DFT results

PBEsol run on pyrite-type silica, pressurized to 6 GPa finished: static εr = 14.3 [experiment: SiO2 (phase not stated) at ambient pressure: static permittivity = 3.9]
HSE06 run on CaMgSb (calcium magnesium antimonide) (I4/mmm, No. 139) finished: formation energy per atom = -0.82 eV atom⁻¹
PBEsol+D3(BJ) run on SrBeAsH (P3m1) finished: hole conductivity effective mass (directional harmonic mean) = 0.577 m0
PBEsol run on sanmartinite (zinc tungstate) finished: lowest zone-centre optic mode frequency (negative when imaginary) = 87.31 cm^-1
r²SCAN0 run on Pb₂MgSnTe₄ (lead magnesium tin telluride) (P2/m, No. 10) finished: calculated direct band gap = 1.442 eV
BEEF-vdW run on HfZr3Cu2 (P4mm) finished: formation energy per atom = -0.15 eV atom⁻¹
r²SCAN run on Ta₆NiPt₃ intermetallic (Amm2, No. 38), (100) plane strained biaxially by -1.5% finished: average volume per atom = 16.2 Å^3/atom
r²SCAN run on HfPdZn2 (P4/mmm) finished: density of states N(E) averaged over approximately EF ± 0.2 eV = 0.544 states/eV per atom, mean carrier speed at the Fermi energy = 5.823 10⁵ m/s, intraband plasma frequency ωp (isotropic average) = 6.186 eV, basal-plane Drude plasma energy ħω_p = 6.992 eV, ρ0λ averaged over transport directions = 8.845 10⁻¹⁶ Ω m², ρλ perpendicular to the c-axis = 6.886 10⁻¹⁶ Ω m²
SevenNet-0 (machine-learned potential) run on bismuth sulfide (R3̄c, No. 167), +0.8% strain applied along the [0001] axis finished: lowest zone-centre optic mode frequency (negative when imaginary) = 20.03 cm^-1
MS-B86bl run on Ga₂Al₃N₃P₂ (R3m, No. 160) finished: average volume per atom = 14.4 Å^3/atom
PBEsol run on TaNbCo2Si2 (P-4m2) (remark: doubtful) finished: hole conductivity effective mass (directional harmonic mean) = 0.600 m0
r²SCAN run on LiZrRhGe (F-43m) finished: density = 7.547 g/cm³, average nearest-neighbor distance = 2.694 Å, lattice parameter a = 6.222 Å, avg. NN distance at the Zr site (8 neighbors) = 2.694 Å
PBEsol run on Ag₂SiTeO₆ (R3, No. 146) finished: lowest zone-centre optic mode frequency (negative when imaginary) = 76.82 cm^-1
r²SCAN run on LuSbO₄ (C2/m, No. 12) finished: avg. NN distance at the Lu site (6 neighbors) = 2.233 Å
r²SCAN run on Ga₂InAs₃ (gallium indium arsenide) (P3m1, No. 156) finished: density = 5.381 g/cm³, average nearest-neighbor distance = 2.480 Å, lattice parameter a = 4.110 Å, lattice parameter c = 10.11 Å, avg. NN distance at the In site (4 neighbors) = 2.592 Å
HISS+SOC run on ordered Hf₀.₅Zr₀.₅Rh₃ (P4/mmm, No. 123), using the HfNbRh₆ cell parameters finished: density of states N(E) averaged over approximately EF ± 0.2 eV = 0.488 states/eV per atom
r²SCAN run on SnPAsO₆ (P312, No. 149), using the SnVAsO₆ cell parameters finished: average nearest-neighbor distance = 1.813 Å, avg. NN distance at the P site (6 neighbors) = 1.733 Å
r²SCAN run on titanium orthosilicate (Pnc2, No. 30) finished: hole conductivity effective mass (directional harmonic mean) = 1.454 m0
PET-OMat-S (machine-learned potential) run on MgYAlSn₂ intermetallic (P3m1, No. 156) finished: GH = 25.67 GPa, Young's modulus E in the Hill approximation = 65.77 GPa, elastic constant C11 = 89.27 GPa, elastic constant C12 = 35.64 GPa, elastic constant C13 = 30.16 GPa, elastic constant C33 = 81.44 GPa
PBEsol run on CdZn₅Se₆ (cadmium zinc selenide) (P3m1, No. 156) finished: average volume per atom = 23.3 Å^3/atom
PBEsol run on Al₃BPAsSb₂ (Amm2, No. 38) (remark: without LO-TO splitting) finished: maximum zone-center phonon frequency (no LO-TO splitting) = 529 cm^-1
PET-OMat-S (machine-learned potential) run on HfCu₂ intermetallic (P6/mmm, No. 191), (0001) plane strained biaxially by +2.25% finished: lowest zone-centre optic mode frequency (negative when imaginary) = 104.5 cm^-1
r²SCAN run on CaMo₂O₅ (calcium molybdenum oxide) (P2₁/m, No. 11) (remark: without LO-TO splitting) finished: maximum zone-center phonon frequency (no LO-TO splitting) = 852 cm^-1
r²SCAN run on Li3AgCl4 (I-42m) finished: lowest zone-centre optic mode frequency (negative when imaginary) = 54.15 cm^-1
PBEsol run on ordered Rb₀.₇₅K₀.₂₅I (Cmmm, No. 65) finished: formation energy per atom = -1.64 eV atom⁻¹
PBEsol run on potassium hexafluoroiodate (R3̄, No. 148) finished: hole conductivity effective mass (directional harmonic mean) = 4.107 m0, GH = 5.71 GPa, Young's modulus E in the Hill approximation = 14.82 GPa, elastic constant C11 = 22.42 GPa, elastic constant C12 = 11.20 GPa
HSE06 run on Ca₃Ti₂O₇ (calcium titanium oxide) (I4/mmm, No. 139) finished: formation energy per atom = -3.20 eV atom⁻¹ [experiment: Ca3Ti2O7 (Cmc21): formation enthalpy = -3950.5 kJ/mol (298 K)]
PBEsol on HSE06 bands + spin-orbit coupling run on GaAlPAs (R3m, No. 160), -1% strain applied along the [0001] axis finished: mean mobility of electrons over crystal directions at room temperature = 719.5 cm²/(V s), electron mobility parallel to the applied stress at room temperature = 521.8 cm²/(V s), μn (⊥ stress, avg., 300 K) = 818.4 cm²/(V s), orientation-averaged mobility of holes at room temperature = 222.6 cm²/(V s), 300 K mobility of holes in the loading direction = 335.8 cm²/(V s), mean transverse hole mobility μh (⊥ loading axis, T = 300 K) = 166.0 cm²/(V s)
PET-OMat-S (machine-learned potential) run on Hf2InN (P63/mmc) finished: GH = 81.09 GPa, Young's modulus E in the Hill approximation = 203.8 GPa, elastic constant C11 = 248.6 GPa, elastic constant C12 = 79.48 GPa, elastic constant C13 = 95.99 GPa, elastic constant C33 = 218.2 GPa
PBEsol+DMFT run on Ti₃Al₂ intermetallic (R3̄m, No. 166) finished: largest local d moment surviving at long times in the paramagnet = 0.346 Bohr magnetons, maximum equal-time d-shell moment = 1.684 Bohr magnetons, m*/m_band = 1.307
LDA run on CaSeO4 (I-4) finished: average volume per atom = 25.0 Å^3/atom
PBEsol+SOC run on LiGaF₄ (lithium gallium fluoride) (Cmmm, No. 65) finished: hole conductivity effective mass (directional harmonic mean) = 2.998 m0